Computed values

transition-state theory on r2SCAN+rVV10 (no better than guessing on published processes) predicts that the initial uptake of MoCl5 after the inhibitor 1-octanethiol (100 Pa; a layer with a one-molecule gap in each cell wherever it stays) on bare Mo(110) versus amorphous SiO2 with 4.1 OH per nm² (precursor at 10 Pa) (remark: this method missed its lab check on sticking probabilities; first steps on ideal surfaces, not a film's selectivity; one patch of a glass that a learned potential made; the slab has a lower form; this approach missed its lab check on selectivity; uptake on Mo(110) is rough; uptake on SiO2 may be too low) has a log10 of the uptake rate on Mo(110) over that on SiO2 (400 °C) of -0.3 and a log10 of the uptake rate on Mo(110) over that on SiO2 (550 °C) of -0.3.